Calculated properties

| formula | system | functional | remark | result |
|---|---|---|---|---|
| V_O–H complex near the a-SiO₂/a-InGaZnO₄ interface | 3.3 Å into the amorphous InGaZnO4 from interface 1 | r²SCAN | one site in one model; the passivant doesn't stay bonded at the defect; its depth differs with its charge; this method missed its lab check | d(O-H), q = +3 0.974 Å; harmonic O-H stretch frequency at charge +3 3599 cm⁻¹; anharmonic O-H stretch wavenumber, charge state +3 3396 cm⁻¹; harmonic O-D stretching-mode wavenumber in the +3 charge state 2620 cm⁻¹; anharmonic stretch wavenumber of the O-D bond, charge +3 2513 cm⁻¹ |
| an O vacancy with added 2 H near the interface of amorphous Al2O3 on amorphous InGaZnO4 | 0.2 Å into the amorphous InGaZnO4 from interface 1 | r²SCAN | one site in one model; the passivant doesn't stay bonded at the defect; its depth differs with its charge; this method missed its lab check | d(O-H), q = +4 0.970 Å; harmonic O-H stretch frequency at charge +4 3684 cm⁻¹; anharmonic O-H stretch wavenumber, charge state +4 3508 cm⁻¹; harmonic O-D stretching-mode wavenumber in the +4 charge state 2682 cm⁻¹; anharmonic stretch wavenumber of the O-D bond, charge +4 2588 cm⁻¹ |
| V_O–2H complex near the interface of a-HfO₂ on a-In₃GaZn₂O₈ | 6.4 Å into the amorphous In3GaZn2O8 from interface 1 | r²SCAN | one site in one model; the passivant doesn't stay bonded at the defect; this method missed its lab check | d(O-H), q = +4 0.979 Å; harmonic O-H stretch frequency at charge +4 3484 cm⁻¹; anharmonic O-H stretch wavenumber, charge state +4 3244 cm⁻¹; harmonic O-D stretching-mode wavenumber in the +4 charge state 2537 cm⁻¹; anharmonic stretch wavenumber of the O-D bond, charge +4 2410 cm⁻¹ |
| an O vacancy with added H near the interface of amorphous Al2O3 on bixbyite In2O3(001) | 0.1 Å into the amorphous Al2O3 from interface 1 | r²SCAN | one site in one model; the passivant doesn't stay bonded at the defect; this method missed its lab check | d(O-H), q = +3 0.990 Å; harmonic O-H stretch frequency at charge +3 3166 cm⁻¹; anharmonic O-H stretch wavenumber, charge state +3 2807 cm⁻¹; harmonic O-D stretching-mode wavenumber in the +3 charge state 2305 cm⁻¹; anharmonic stretch wavenumber of the O-D bond, charge +3 2118 cm⁻¹ |
| an O vacancy with added 2 H near the interface of amorphous HfO2 on amorphous InGaZnO4 | 5.7 Å into the amorphous HfO2 from interface 1 | r²SCAN | one site in one model; the passivant doesn't stay bonded at the defect; this method missed its lab check | d(O-H), q = +4 0.988 Å; harmonic O-H stretch frequency at charge +4 3223 cm⁻¹; anharmonic O-H stretch wavenumber, charge state +4 2864 cm⁻¹; harmonic O-D stretching-mode wavenumber in the +4 charge state 2346 cm⁻¹; anharmonic stretch wavenumber of the O-D bond, charge +4 2160 cm⁻¹ |
| Ti_In with added H near the a-HfO₂/a-In₂O₃ interface | 3.0 Å into the amorphous In2O3 from interface 1 | r²SCAN | one site in one model; this method missed its lab check | d(O-H), q = +4 0.975 Å; harmonic O-H stretch frequency at charge +4 3586 cm⁻¹; anharmonic O-H stretch wavenumber, charge state +4 3381 cm⁻¹; harmonic O-D stretching-mode wavenumber in the +4 charge state 2611 cm⁻¹; anharmonic stretch wavenumber of the O-D bond, charge +4 2502 cm⁻¹ |
| an O vacancy with added H near the interface of amorphous Al2O3 on amorphous InGa3Zn2O8 | 1.2 Å into the amorphous Al2O3 from interface 1 | r²SCAN | one site in one model; the passivant doesn't stay bonded at the defect; its depth differs with its charge; this method missed its lab check | d(O-H), q = +3 0.983 Å; harmonic O-H stretch frequency at charge +3 3351 cm⁻¹; anharmonic O-H stretch wavenumber, charge state +3 3063 cm⁻¹; harmonic O-D stretching-mode wavenumber in the +3 charge state 2439 cm⁻¹; anharmonic stretch wavenumber of the O-D bond, charge +3 2288 cm⁻¹ |
| an O vacancy with added 2 H near the interface of amorphous HfO2 on amorphous InGaZn4O7 | 0.2 Å into the amorphous HfO2 from interface 1 | r²SCAN | one site in one model; the passivant doesn't stay bonded at the defect; the defect moves or rebonds away from this site; this method missed its lab check | d(O-H), q = +4 0.978 Å; harmonic O-H stretch frequency at charge +4 3523 cm⁻¹; anharmonic O-H stretch wavenumber, charge state +4 3306 cm⁻¹; harmonic O-D stretching-mode wavenumber in the +4 charge state 2565 cm⁻¹; anharmonic stretch wavenumber of the O-D bond, charge +4 2450 cm⁻¹ |
| O DB (two Al backbonds) + H near the a-Al₂O₃/ML-MoS₂ interface | 2.1 Å into the amorphous Al2O3 from interface 2 | r²SCAN+rVV10 | one site in one model; this method missed its lab check | d(O-H), q = 0 0.975 Å; harmonic O-H stretch frequency at charge 0 3498 cm⁻¹; anharmonic O-H stretch wavenumber, charge state 0 3227 cm⁻¹; harmonic O-D stretching-mode wavenumber in the 0 charge state 2547 cm⁻¹; anharmonic stretch wavenumber of the O-D bond, charge 0 2404 cm⁻¹ |
| Si dangling bond (backed by three O) with added OH near the interface of nitrided SiO2 on Si(001) | 5.9 Å into the amorphous SiO2 from interface 1 | r²SCAN | one site in one model; this method missed its lab check | d(O-H), q = 0 0.965 Å; harmonic O-H stretch frequency at charge 0 3694 cm⁻¹; anharmonic O-H stretch wavenumber, charge state 0 3475 cm⁻¹; harmonic O-D stretching-mode wavenumber in the 0 charge state 2690 cm⁻¹; anharmonic stretch wavenumber of the O-D bond, charge 0 2574 cm⁻¹ |